Simulation summary

Cu$_3$SiTe$_4$ (space group I$\bar{4}$2m) by r2SCAN meta-GGA => N(E) within ~0.4 eV of E$_F$ 0.440 states/eV per atom
CrMo3C2N2 (space group P3m1), neutral C vacancy (next to 6 Mo), 32-atom cell by r2SCAN meta-GGA => N(E) within ~0.4 eV of E$_F$ 0.432 states/eV per atom
TiSn$_2$PtSe$_8$ (titanium tin platinum selenide) (space group P1), neutral Se self-interstitial, 24-atom simulation cell by r2SCAN+rVV10 => N(E) within ~0.4 eV of E$_F$ 0.159 states/eV per atom
In$_2$SbSe (space group P4/mmm), In-site Sn (next to 2 Sb and 4 Se), 1 in every 16 substituted by r2SCAN meta-GGA => N(E) within ~0.4 eV of E$_F$ 0.305 states/eV per atom
HfNiSi$_2$ (hafnium nickel silicide) (space group P4/nmm), Ni-site Pt, 1 in every 8 substituted by HSE06 hybrid DFT => N(E) within ~0.4 eV of E$_F$ 0.431 states/eV per atom
Hf$_2$Zr$_3$C$_2$N$_3$ (space group Cm), neutral missing C atom (next to 6 Zr), 30-atom simulation cell by GGA-PBEsol => N(E) within ~0.4 eV of E$_F$ 0.283 states/eV per atom
Nb$_9$Bi$_2$S$_{16}$ (niobium bismuth sulfide) (space group Cm), close dopant pair by rVV10 => N(E) within ~0.4 eV of E$_F$ 0.513 states/eV per atom, energy change ΔE on forming the pair from isolated defects 0.102 eV
intermetallic Sc$_2$In$_3$ (space group P4/m), neutral missing In atom (next to 4 In and 8 Sc), 30-atom simulation cell by HSE06 hybrid DFT => N(E) within ~0.4 eV of E$_F$ 0.565 states/eV per atom
CrB-type SrGe (space group Cmcm) by HSE12 => N(E) within ~0.4 eV of E$_F$ 0.251 states/eV per atom
Ti$_4$N$_2$PSb (space group P$\bar{6}$m2), P-site O, 1 in every 4 substituted by GGA-PBEsol => N(E) within ~0.4 eV of E$_F$ 0.566 states/eV per atom
intermetallic MgTiPdIn (space group P4mm), Pd-site Co, 12.5% Co-doped by GGA-PBEsol => N(E) within ~0.4 eV of E$_F$ 0.756 states/eV per atom
intermetallic Nb$_5$Ru$_6$Pd (space group Immm) by DFT-LDA => N(E) within ~0.4 eV of E$_F$ 0.795 states/eV per atom
Ni2InSn (space group Pmm2), Cu substituting for Ni (site 1 of 4), 1 in 12 by HSE06 hybrid DFT (remark: doubtful: the average over energy may be far from the value at the Fermi level itself, and can even change the other way) => N(E) within ~0.4 eV of E$_F$ 0.323 states/eV per atom
intermetallic In$_4$Au$_3$SnBi (space group P3m1), In-site Zn (site 4 of 4), 1 in every 16 substituted by r2SCAN meta-GGA => N(E) within ~0.4 eV of E$_F$ 0.345 states/eV per atom
intermetallic La$_3$Ir$_8$In (space group R3m), In-site Sn, 1 in every 4 substituted by vdW-DF => N(E) within ~0.4 eV of E$_F$ 0.889 states/eV per atom
ScHCl (space group R-3m), neutral Cl interstitial, 24-atom cell by r2SCAN+D3(BJ) => N(E) within ~0.4 eV of E$_F$ 0.319 states/eV per atom
Sr$_3$Cu$_2$Ge$_3$ (strontium copper germanide) (space group Cmcm) by HSE12s => N(E) within ~0.4 eV of E$_F$ 0.413 states/eV per atom
Ni3Sn (space group P63/mmc) by r2SCAN meta-GGA => N(E) within ~0.4 eV of E$_F$ 0.802 states/eV per atom
intermetallic Y$_2$ZrRh$_3$ (space group P$\bar{3}$m1) by r2SCAN meta-GGA => N(E) within ~0.4 eV of E$_F$ 0.581 states/eV per atom
La$_2$Rh$_4$GaAs$_3$ (lanthanum rhodium gallium arsenide) (space group C222), Rh-site Ni (site 2 of 3), 1 in every 12 substituted by WC => N(E) within ~0.4 eV of E$_F$ 0.656 states/eV per atom
Ta$_5$Si$_3$N (space group P6$_3$/mcm), neutral missing Si atom, 36-atom simulation cell by r2SCAN meta-GGA => N(E) within ~0.4 eV of E$_F$ 0.396 states/eV per atom
intermetallic MoCo$_3$ (space group I4/mmm), neutral missing Mo atom, 32-atom simulation cell by r2SCAN meta-GGA => N(E) within ~0.4 eV of E$_F$ 0.914 states/eV per atom, degree of spin polarisation around E$_F$ -37.13 %, total magnetic moment per cell 25.58 μB, maximum spin magnetic moment on a single atom 1.760 μB
intermetallic Ta$_{12}$MoW$_5$ (space group Cm), middle pair by HSE06 hybrid DFT => N(E) within ~0.4 eV of E$_F$ 0.797 states/eV per atom
Pd$_2$NiSe$_4$ (palladium nickel selenide) (space group Imma), neutral missing Ni atom, 28-atom simulation cell by GGA-PBEsol => N(E) within ~0.4 eV of E$_F$ 0.557 states/eV per atom
TiPd$_5$Si (titanium palladium silicide) (space group P4/mmm), neutral antisite Ti on the Si sublattice, 28-atom simulation cell by HISS => N(E) within ~0.4 eV of E$_F$ 0.205 states/eV per atom
V4C3 (space group Cmmm), neutral C vacancy (site 2 of 2), 28-atom cell by WC => N(E) within ~0.4 eV of E$_F$ 0.641 states/eV per atom
HfTi$_2$TaN$_4$ (hafnium titanium tantalum nitride) (space group Pmm2) by r2SCAN meta-GGA => N(E) within ~0.4 eV of E$_F$ 0.396 states/eV per atom
SrAuCuGe$_2$ (strontium gold copper germanide) (space group I$\bar{4}$m2), Ge-site Si, 1 in every 10 substituted by GGA-PBEsol => N(E) within ~0.4 eV of E$_F$ 0.325 states/eV per atom
YFe$_2$GeP (space group I4mm), P-site S, 1 in every 5 substituted by MN15-L => N(E) within ~0.4 eV of E$_F$ 0.549 states/eV per atom
Sc5SbTe4 (space group I4/m), S substituting for Te, 1 in 12 by HSE06 hybrid DFT => N(E) within ~0.4 eV of E$_F$ 0.444 states/eV per atom
intermetallic V$_2$CoRu (space group P4/mmm) by GGA-PBEsol => N(E) within ~0.4 eV of E$_F$ 1.165 states/eV per atom, degree of spin polarisation around E$_F$ 20.48 %, maximum spin magnetic moment on a single atom 1.284 μB, E$_{mix}$ (ref. VRu and VCo, both Pm$\bar{3}$m) -6.611 meV per atom
NaRuBi$_2$O$_6$ (sodium ruthenium bismuth oxide) (space group R3), neutral antisite Ru on the Bi sublattice (site 1 of 2), 30-atom simulation cell by rev-vdW-DF2 => N(E) within ~0.4 eV of E$_F$ 0.531 states/eV per atom